Simulation summary

ZnPdTi2 in P4/mmm, no. 123 (+1% (001) biaxial strain) was studied in DFT (PBEsol), where its ε_zz (z normal to the (001) plane) equals -1.629 %.
rutile magnesium fluoride (+0.5% (001) biaxial strain) was studied in DFT (PBEsol), where its ε_zz (z normal to the (001) plane) equals -0.314 %.
ordered Sn0.5Ge0.5Se2 in I-4, no. 82 (+1.5% (001) biaxial strain) was studied in DFT (PBE), where its ε_zz (z normal to the (001) plane) equals -1.556 %.
InCuAu2 in P4/mmm, no. 123 (+1% (001) biaxial strain) was studied in DFT (PBE), where its ε_zz (z normal to the (001) plane) equals -1.627 %.
ordered SrHf0.5Ti0.5O3 in Amm2, no. 38 (+3% (001) biaxial strain) was studied in DFT (r2SCAN), where its ε_zz (z normal to the (001) plane) equals -2.036 %.
Within DFT (PBEsol), NiCoK2F6 in P4/mmm, no. 123 (-0.5% (001) biaxial strain) (remark: doubtful: the run may have ended in a false, metastable or unconverged electronic or spin state) is found to have an ε_zz (z normal to the (001) plane) of 0.615 %.
ditantalum silicide in I4/mcm, no. 140 (+0.5% (001) biaxial strain) was studied in DFT (PBEsol), where its ε_zz (z normal to the (001) plane) equals -0.406 %.
Within DFT (PBE), AlCu2Ni in P2/m, no. 10 (+0.5% (001) biaxial strain) (remark: doubtful) is found to have an ε_zz (z normal to the (001) plane) of -0.302 %.
Within DFT (PBEsol), ordered BaZr0.5Ti0.5O3 in P4mm, no. 99 (+1.5% (001) biaxial strain) is found to have an ε_zz (z normal to the (001) plane) of -1.065 %.
SnNiCoSi in P4mm, no. 99 (-0.5% (001) biaxial strain) was studied in DFT (LDA), where its ε_zz (z normal to the (001) plane) equals 0.760 %.
Within DFT (r2SCAN), PdAuPb4 in I422 (-1.2% biaxial strain in the (001) plane) is found to have an ε_zz (z normal to the (001) plane) of 1.614 %.
WVN2Se2 in P4/mmm, no. 123 (-3% (001) biaxial strain) was studied in PBE+D3(BJ), where its ε_zz (z normal to the (001) plane) equals 1.718 %.